Task: estimate the DFT (LDA) result for Co₂CuFeLa₄Ge₈ in Cm.
Answer: electronic density of states near the Fermi level (within about 0.4 eV) 0.594 states/eV per atom

Task: estimate the hybrid DFT (HSE06) result for Ni7SnAl4 in P-3m1.
Answer: theoretical band gap 0.00 eV

Q: What does DFT (r2SCAN) give for CrCsTe₂ in R3m ((0001) in-plane biaxial strain of -0.5%)?
A: The theoretical band gap is 0.61 eV.

Task: estimate the DFT (r2SCAN) result for GaNiHf in P6̄2m (uniaxial [0001] strain of +2%) (remark: doubtful: the k-mesh, or the interpolation on it, may be too coarse).
Answer: E_strain 2.649 meV/atom and tension-positive uniaxial stress 2.127 GPa

Q: What does DFT (LDA) give for InNi₄Pt in P6̄m2 (remark: doubtful: the smearing may have much effect on the result)?
A: The electronic density of states near the Fermi level (within about 0.2 eV) is 1.667 states/eV per atom and the maximum local spin moment is 0.001 μ_B.

Q: What does DFT-PBEsol give for Pt2FeSi in Fmmm?
A: The ΔHf is -0.49 eV/atom.

Q: What does PBEsol+DMFT give for Al₃Co₂ in I4/mmm (P = 4.5 GPa)?
A: The maximum dynamically screened moment of a d shell in the paramagnetic state is 0.284 μ_B, the largest equal-time local magnetic moment of any d shell is 1.323 μ_B and the quasiparticle mass renormalization is 1.580.

Task: estimate the MACE-MPA-0 (machine-learned potential) result for Zr₄C₂PSe in P6̄m2.
Answer: elastic stiffness c44 108.7 GPa, isotropic Poisson ratio (VRH) 0.246, polycrystalline P-wave velocity 6.701 km s⁻¹, transverse elastic wave velocity in the polycrystal 3.889 km s⁻¹ and Debye temperature ΘD from the average sound velocity 508.7 K

Task: estimate the PET-OMat-S (machine-learned potential) result for Al₈Ga₄PtAgLa₂ in I4/mmm (remark: without LO-TO splitting).
Answer: ω_max(Γ) 333 cm^-1

Task: estimate the PET-OMat-S (machine-learned potential) result for Al3As2Sb in P-3m1 (remark: without LO-TO splitting).
Answer: ω_max(Γ) 296 cm^-1

Task: estimate the DFT-PBEsol result for PbV₄SiN₂ in P2/m (remark: without LO-TO splitting).
Answer: ω_max(Γ) 701 cm^-1

Q: What does DFT (r2SCAN) give for Ru3Pt2Ag in Cm?
A: The electronic density of states near the Fermi level (within about 0.2 eV) is 1.084 states/eV per atom.

Task: estimate the DFT (LDA) result for CsGaCl3 in Fm-3m.
Answer: electron band mass 0.29 m_0

Q: What does DFT (r2SCAN) give for Zn₄SnSe₅ in I4/mmm (P = 5 GPa)?
A: The unit cell dimension a is 3.811 Å, the length of lattice vector c is 26.53 Å, the crystal density is 6.680 g cm⁻³, the average nearest-neighbour interatomic distance is 2.580 Å, the minimum first-shell coordination distance d_min of Sn is 2.695 Å and the longest center-to-vertex distance in the Sn coordination polyhedron is 2.783 Å.

Q: What does DFT (r2SCAN) give for PuO in R-3m (+2.4% uniaxial strain along [1-100])?
A: The maximum local spin moment is 4.993 μ_B.

Q: What does DFT (r2SCAN) give for CuBiBaSe₃ in Cmcm?
A: The crystal density is 6.652 g cm⁻³, the average nearest-neighbour interatomic distance is 2.703 Å, the unit cell dimension a is 4.247 Å, the unit-cell parameter b is 13.93 Å, the length of lattice vector c is 10.92 Å and the avg. 1NN shell distance (Se site) is 2.651 Å.

Task: estimate the vdW-DF2 result for Cu₅AgP in P4/mmm ((100) in-plane biaxial strain of +1.2%).
Answer: average volume per atom 15.3 A^3/atom

Task: estimate the DFT-PBEsol result for a sheet of TaMoS2Se2 (+4% uniaxial strain along a shortest lattice vector, other dimensions held).
Answer: electronic density of states near the Fermi level (within about 0.2 eV) 0.511 states/eV per atom, E_strain 17.01 meV/atom and in-plane uniaxial stress (+ tensile, − compressive) 4.179 N/m

Q: What does hybrid DFT (HSE06) give for BaSeP₂O₈ in C2/m?
A: The average Se-site bond length (6 nearest neighbors) is 2.007 Å.

Task: estimate the HISS result for YNi7Al4 in Pm.
Answer: average volume per atom 12.9 A^3/atom

Q: What does DFT (r2SCAN) give for PdTiGeSi in Pmn2₁ (at the lattice parameters of TiNiGeSi)?
A: The electronic density of states near the Fermi level (within about 0.2 eV) is 0.297 states/eV per atom.

Q: What does WC give for Cu₂Sb₂O₂SSe in P4mm (remark: doubtful: it includes the strain energy of another functional's geometry)?
A: The ΔHf is -0.63 eV/atom.

Task: estimate the HSE12s result for Ba2AgPd3Zn4 in C222.
Answer: average volume per atom 22.4 A^3/atom

Task: estimate the DFT (r2SCAN) result for Cd2Sn2Se3Te in P4mm.
Answer: average volume per atom 26.5 A^3/atom

Task: estimate the MACE-MPA-0 (machine-learned potential) result for NiGaSe2 in Amm2.
Answer: ΔHf -0.37 eV/atom

Task: estimate the DFT-PBEsol result for Sn₂Co₂Ca in I4/mmm.
Answer: average volume per atom 19.3 A^3/atom

Q: What does TASK give for Al₈Ir in I4/mmm (-2.25% biaxial (110) strain at constant perpendicular cell length)?
A: The theoretical band gap is 0.00 eV.

Task: estimate the DFT (r2SCAN) result for Pd3NiAu2 in P4/mmm.
Answer: average volume per atom 15.2 A^3/atom

Q: What does r2SCAN-L give for VTaZnO₆ in Cm?
A: The theoretical band gap is 2.17 eV.

Q: What does SCAN give for CuCsF₄ in P4/mmm?
A: The ΔHf is -2.17 eV/atom.

Task: estimate the DFT-PBEsol result for Ni3Ir2Co5 in P3m1.
Answer: crystal density 12.42 g cm⁻³, average nearest-neighbour interatomic distance 2.457 Å, unit cell dimension a 2.567 Å, length of lattice vector c 20.04 Å and average Ni-site bond length (12 nearest neighbors) 2.530 Å

Task: estimate the PET-OMat-S (machine-learned potential) result for Cu₃AgPt₂ in P4/mmm.
Answer: ΔHf -0.08 eV/atom